Simulation summary

| compound | symmetry | case | theory | remark | result |
|---|---|---|---|---|---|
| Ti_W substitutional defect at the (114) symmetric [1-10]-tilt grain boundary in C11b WSi2 | - | solute concentration at the boundary of 1 atom/0.82 nm² | r2SCAN | not checked against measurements | impurity segregation energy at the most favourable site with respect to a substitutional lattice site in bulk WSi2 (negative = exothermic) -0.77 eV |
| amorphous InGaZnO4 of low density (4.75 g/cm³) | - | H atom (neighbours Ga at 1.59 Å (which has 3 O), Zn at 2.02 Å (4 O); nearest O at 2.46 and 2.69 Å) at an O vacancy holding one H (charge 0; as H on metal; the missing O was bonded to 2 In, 1 Ga and 1 Zn; nearest metals Zn at 2.0 Å, Ga at 2.2 Å, In at 2.6 Å, In at 2.9 Å and Ga at 3.2 Å) | HSE06 on r2SCAN geometries | not checked against measurements; a learned potential made the glass; this form is never the stable one in HSE06 | ¹H isotropic hyperfine coupling constant 8 MHz; ¹H A-tensor principal value (smallest by absolute value) 7.1 MHz; principal hyperfine parameter Aii of ¹H (second largest in magnitude) 7.3 MHz; largest-magnitude eigenvalue of the ¹H hyperfine matrix 9.8 MHz |
| a-HfO2 (6.7 OH/nm²) | - | surface Hf atom (bonded to 6 O, and to N of the adsorbate; 3.2 Å below the adsorbate-free surface's top heavy atom) beside intact adsorbed pyridine, coverage 0.84 × 10¹⁴ cm⁻² | PBEsol ΔSCF on r2SCAN+rVV10 geometries | its lab check passed, but had no case like this; one small patch, and a learned potential made the glass; less sure for a transition metal in a compound | binding energy offset of the hafnium 4f7/2 photoemission peak from the substrate's own peak 0.23 eV |
| cubic Cu | #225 | W substituting for Cu at an extrinsic stacking fault (ESF) on (111) | r2SCAN | not checked against measurements | E_seg at the site nearest the fault plane, negative for binding -0.004 eV; minimum segregation energy among sites near the fault, negative if attractive -0.010 eV |
| otherwise clean Si0.25Ge0.75(001)-2×1, strained to the lattice of Si (−3.0%) | - | reaction H* + H* → H2(g) (recombinative desorption) at neighbouring atoms of two dimers in one row (Si-H and Si-H), 2.36 nm² cell | RPBE//r2SCAN+rVV10 | not checked against measurements; a state with two lone dangling bonds may have a lower, spin-polarized form; one random arrangement of the alloy | reaction energy with products at infinite separation 1.30 eV; ΔEr to the adsorbed product state, prior to desorption 1.32 eV; desorption energy of the gaseous product -0.02 eV |
| CsCl-type RhAl(110) exposed to 8.0 oxygen atoms per nm², deposited randomly, post-deposition annealed | - | mean value from 2 model surfaces, 100 Å² per periodic surface cell | PBEsol + Boltzmann transport | the same calculation in r2SCAN missed its lab check on pure metals; a wider cell would probably scatter more | diffuse scattering fraction 1 - p (0 for specular scattering) 0.513; resistivity size-effect coefficient per surface, Δρ × t, thick-film limit, average over current directions 14.22 μΩ cm nm; Δρ·d per surface, thick-film limit, I ∥ [001] 18.35 μΩ cm nm; Δρ·d per surface, thick-film limit, I ∥ [1-10] 10.09 μΩ cm nm |
| amorphous indium-zinc oxide (1:1 In:Zn) | - | O atom (neighbours In at 2.14 Å (which has 6 O), In at 2.16 Å (6 O), In at 2.17 Å (6 O); 3.02 Å from the defect) at interstitial H (charge -1; as H on metal; nearest metals Zn at 1.7 Å, In at 1.8 Å, In at 3.1 Å, Zn at 3.1 Å and In at 3.3 Å) | r2SCAN | not checked against measurements; a learned potential made the glass; usually not the lowest form at this charge; includes a lasting rearrangement of the glass; without the cell's charged background, about 0.2 eV higher per unit of positive charge; with the core hole its sign may differ | initial-state ΔBE(O 1s) vs. the O mean in the defect-free film -0.64 eV; initial-state chemical shift of the O 1s XPS binding energy from the same atom's defect-free value -0.66 eV |
| C54-TiSi2(001)/C54-TiSi2(001) interface containing F at an areal density of 3.4 × 10¹⁴ atoms/cm² | - | bottom-to-top sequence, in-plane close-packed directions aligned, indexed with a < b < c | PBEsol + Landauer transport | the same calculation in r2SCAN missed its lab check on sharp joins of pure metals; an idealized interface | area-normalized resistance 1.99 fΩ m²; average probability of electron reflection 51.7 %; areal Landauer conductance 0.2598 ×10¹⁵ S/m² |
| an isolated pair of neutral O and Pb atoms | - | lowest electronic state found, positive if the Pb end is positive | scalar-relativistic r2SCAN | - | μ(R = 1.8 Å) 3.86 D |
| bare Si(100) p(2×2) surface with tilted dimers | - | N atom (bonded to 3 H, and to Si of the surface) of intact adsorbed NH3, coverage 0.85 × 10¹⁴ cm⁻² | r2SCAN ΔSCF on r2SCAN+rVV10 geometries | - | N 1s XPS peak position on a binding-energy scale zeroed at the adsorbate-free surface's vacuum level and calibrated with one measured line 406.90 eV |
| an N vacancy near the interface of Si3N4 on Si(111) | - | 3.6 Å into the amorphous Si3N4 from interface 2, at a site bonded to 3 Si | HSE06 | one site in one model; includes a wider rearrangement of the stack; the carrier is trapped on other atoms nearby; its rebonding leaves an atom further out short of a bond; not converged with the cell's size; this method missed its lab check | spacing of the (q/q−1) and (q+1/q) charge transition levels, U_eff = ε(q/q−1) − ε(q+1/q), at q = +2 -0.39 eV; spacing of the (q/q−1) and (q+1/q) charge transition levels, U_eff = ε(q/q−1) − ε(q+1/q), at q = +1 1.76 eV; spacing of the (q/q−1) and (q+1/q) charge transition levels, U_eff = ε(q/q−1) − ε(q+1/q), at q = 0 -0.41 eV |
| hydroxylated wurtzite ZnO(0001), with 5.6 bridging OH per nm² | - | band of the bend of OH bonded to three Zn (the higher in wavenumber of 2 such; one mode per cell) at the reacting site after the step O-H* + SiMe3(NMe2) → O-SiMe3* + HNMe2, 1.1 nm² cell | PBEsol | not checked against measurements; the slab has an unscreened polarization field; the product may have lower forms | IIR per cell (E ⊥ surface) 0.1 km/mol |
| hexagonal TiB2 | #191 | Ni substituting for B (NiB), element-rich limits at μi = μi(pure element) or where a vacancy formation energy reaches zero, other compounds neglected | RPBE on r2SCAN geometries | not checked against measurements; may not be converged with the cell's size | solution energy of Ni under Ti-rich conditions, relative to bulk Ni 1.41 eV; solution energy of Ni under B-rich conditions, relative to bulk Ni 2.96 eV |
| Mg_Nb defect 0.7 Å beneath the Si-terminated (10-12) surface of NbSi2 | - | - | RPBE on rescaled rev-vdW-DF2 geometries | the same calculation in rev-vdW-DF2 missed its lab check on pure metals | substitutional energy of Mg at the Nb site (μ_Mg and μ_Nb from the pure solids) 1.02 eV; segregation energy relative to the equivalent site 4.1 Å below the surface (negative if this site is favored) -1.85 eV |
| the gas-phase oxidative addition RhCp + H2 → RhH2Cp | - | - | ωB97X-D3(BJ) | - | Hirshfeld charge q_Rh in reactant 1 0.23 e; second-reactant H-H bond length for the bond that reacts 0.76 Å; bond order (Mayer) of the second reactant's H-H bond involved in the reaction 1.00 |
| tetragonal CuAl2 | #140 | freestanding 1.84-nm-thick (110)-oriented thin film, 17-layer slab, Al-terminated on both sides, outermost Al–Al interlayer spacing 1.35 Å before relaxation, ordered H adlayer on the top surface at 4.9 atoms/nm² | r2SCAN | not checked against measurements | surface binding energy per adsorbed H atom with respect to ½ H2 (negative if favourable, not ZPE-corrected) -0.36 eV |
| dissociation of adsorbed CNC(CH3)NC into adsorbed CNC(CH2)NC and H on the Co/Si-terminated CoSi(100) surface | - | - | rev-vdW-DF2 | this method missed its lab check | ETS − EIS, with the adsorbed reactant as initial state 0.98 eV |
| extra Zn atom in densified amorphous SiO2 | - | q = 0, mean over supercells | r2SCAN | not checked against measurements; the glass is a bond-switching model | overall barrier to travel 10 Å from the most stable position 1.72 eV |
| dissociative electron capture by gaseous CF3CHO to give CF2CHO + F⁻ | - | parent molecule: trifluoroacetaldehyde | PBE0-D3(BJ)//ωB97X-D3(BJ) | not checked against measurements | 0 K thermochemical limit for the reaction 1.37 eV |
| wurtzite Al0.67Sc0.33N with 2.08% Hf on the cation sublattice and 2.08% C on the anion sublattice | - | cell and ions relaxed to zero stress, single Al31Sc16HfCN47 SQS cell | HSE06 | - | vL along c at constant D 8.49 km/s |
| polar o-Hf0.5Zr0.5O2 with 3.12% of the cations replaced by Ca and 1.56% of the O sites left vacant as compensation | - | uniform switching through the tetragonal structure, (001) film, ε_biax = -1%, one quasirandom Zr16Hf15CaO63 cell | r2SCAN+rVV10 | - | mean anion displacement relative to the cations 0.543 Å; path-averaged effective charge of an anion -2.00 e |
| gas-phase dissociative ionization e⁻ + SnMe3(OPh) → SnMe2(OPh) + CH3⁺ + 2 e⁻ | - | - | r2SCAN-D4//ωB97X-D3(BJ) | not checked against measurements | 0 K thermochemical limit for the reaction 12.78 eV |
| gas-phase dissociation Ti(OMe)3(SMe)⁻ → Ti(OMe)2(SMe)⁻ + OCH3 | - | - | ωB97M-V//ωB97X-D3(BJ) | not checked against measurements | ΔE_diss(0 K) 4.40 eV |
| 4H-SiC | - | Ti in an interstitial position (Ti_i), 4H polytype, charge +3, spin 1/2, about Cs symmetry, nucleus: Si with 4 C at 1.84 to 1.97 Å and 1 Ti at 2.54 Å, 2.54 Å from the atom with the most spin | r2SCAN on HSE06 geometries | a mean over unlike nuclei or directions | spin density integrated over the atom's Voronoi cell 0.019 electrons |